Computed values

formula & space group & system & functional & remark & result \\
\hline
Ti_Ir in a-Ir₄₅Ta₅₅ & - & mean over sites & r²SCAN & not checked against measurements; a learned potential made the glass; only 1 site gave a value; sites were chosen for an easy hop of the host's atom & binding energy to a neighboring Ir vacancy (positive = attractive) -0.25 eV \\
a-InGaO (In:Ga = 1:2) & - & O atom (of a hydroxyl; neighbours Ga at 1.95 Å (which has 5 O), Ga at 2.06 Å (5 O), In at 2.39 Å (6 O); H at 0.973 Å; 0.97 Å from the defect) at interstitial H (charge +1; as a hydroxyl; nearest metals Ga at 2.3 Å, Ga at 2.4 Å, In at 2.8 Å, Ga at 3.0 Å and Ga at 3.0 Å) & r2SCAN with half a core hole & such values missed their lab check; a learned potential made the glass & O K-edge absorption onset shift relative to the same atom without the defect 1.98 eV; defect-induced shift of the same atom's O K-edge absorption centroid 0.92 eV \\
Si on C's site near the interface of nitrided SiO2 on the polar faces of 4H-SiC & - & 0.4 Å into the 4H-SiC from interface 2, the C face, (000-1), of 4H-SiC against nitrided SiO2, at a site bonded to 1 O + 3 Si & HSE06 & one site in one model; one charge is only metastable; a charge may be bound only by the small cell; this method missed its lab check & (-1/-2) charge transition level above the VBM of amorphous SiO₂ 6.25 eV; (-1/-2) charge transition level below the CBM of amorphous SiO₂ 1.22 eV \\
V_Ga near the interface of Al₂O₃ on Ga-terminated GaAs(001) & - & 0.1 Å into the GaAs from interface 1, the upper cation-terminated (001) face of GaAs against Al2O3, at a site bonded to 2 As + 3 O & HSE06 & one site in one model & total spin magnetisation in charge state 0 1 μB; smallest O-As spacing across the vacancy for defect charge 0 1.76 Å; Hirshfeld spin population of the most spin-polarized atom, As, charge state 0 0.62 μB \\
a-InGaO (In:Ga = 1:5) & - & Ga atom (bonded to 4 O; 3.79 Å from the defect) at an O vacancy holding one H (charge -1; as H on metal; the missing O was bonded to 1 In and 2 Ga; nearest metals Ga at 1.6 Å, In at 1.7 Å, Ga at 2.2 Å, Ga at 3.3 Å and In at 3.4 Å) & HSE06 on r2SCAN geometries & such values missed their lab check; a learned potential made the glass; metals trap two of the electrons, and in HSE06 such forms are almost never as stable as charge +1; includes a lasting rearrangement of the glass & ⁷¹Ga NMR quadrupolar coupling parameter C_Q -15.6 MHz \\
4H-SiC & P63mc & Hg on Si's site, 4H polytype, charge +1, spin 3/2, on the hexagonal site of Si, about C3v symmetry, nucleus: C with 4 Si at 1.88 to 1.89 Å, 2.87 Å from the atom with the most spin, mean of 6 alike & PBEsol on HSE06 geometries & - & A_iso(¹³C) 2.96 MHz; dipolar part of the ¹³C hyperfine interaction, (A∥ − A_iso)/2 2.11 MHz; N↑ − N↓ in the atom's Voronoi cell 0.061 electrons \\
adsorbate-free hexagonal-phase La₂O₃(0001) & - & ordered monolayer of the carboxylic acid C5H10O2 (R-COOH → RCOO* + H*, R = butyl, H* on a surface anion) & rev-vdW-DF2 & this kind of calculation missed its lab check; at one density or more, includes a rearrangement of the surface & packing density with the lowest energy per molecule among 2.99, 3.74 and 4.99 3.74 molecules/nm² \\
bare Cu(111) surface & - & C atom (in C10H14CuO4; bonded to H and 2 C, and to Cu of the surface) of the adsorbed product of the step Cu(acac)2 → Cu(acac)* + acac*, coverage 1.14 per nm² & r2SCAN ΔSCF on r2SCAN+rVV10 geometries & its lab check passed, but had no case like this; the product may have lower forms & BE(C 1s) relative to the Fermi edge with single-line experimental calibration 283.86 eV \\
substrate-free cubic CeO₂ film (Fm-3m fluorite phase, (100) orientation, 6 cation layers) & - & with 1 × (O replaced by 2 F) on each face per 29 Å² cell & r2SCAN+rVV10 & not checked against measurements & γ_surf (mean of both faces, relative to the crystal and free HF and H2O at 0 K) 0.4 J/m²; energy relative to the bulk cubic (fluorite, Fm-3m) phase and free HF and H2O at 0 K 121.1 meV per cation; total-energy change per oxygen atom of the bare film replaced by 2 F, with uptake of HF and release of H₂O (exothermic if negative) -2.801 eV; absolute vacuum-level difference between the two surfaces 0.01 eV; ionisation energy minus that of the adsorbate-free film (taken from the bulk valence band edge, mean of both sides) 0.42 eV \\
β-silicon nitride & - & Rh substituting for Si (RhSi), charge +1, no free-carrier scattering, averaged over directions & HSE06 (partly with r2SCAN force constants) + T-matrix and Boltzmann transport & the same calculation in r2SCAN missed its lab check on dopants that give free carriers; the defect's scattering is probably a little low; may not be converged in the phonon mesh; rough, as it's largely extrapolated to long waves; this method makes the pure crystal's conductivity far too high & lattice thermal conductivity at 300 K for a defect concentration of 1 × 10²¹ cm⁻³ 21.0 W/m·K \\
clean TiN(100) & - & one impact of a neutral 25 eV Ar atom, incident along the normal, aimed at a point 0.1 Å from the highest atom, which is N, on a line that passes 0.10 Å from N at the top and 0.10 Å from Ti 2.2 Å below the top, slab at 0 K & r2SCAN molecular dynamics & not checked against measurements; one trajectory, not a mean & substrate broken-bond count (final state) 0.00 \\
initially clean Ag(111) after adsorption of 13.9 F atoms per nm² & - & 0.86 nm² cell & r2SCAN+rVV10 & a rebuilt layer, which a real surface needn't reach; from a provisional projection & mean ICOHP of the intact Ag–Ag back bonds before modification, for surface Ag bonded to 1 F of the added atoms -0.61 eV; mean ICOHP of the intact Ag–Ag back bonds after modification, for surface Ag bonded to 1 added F -0.56 eV \\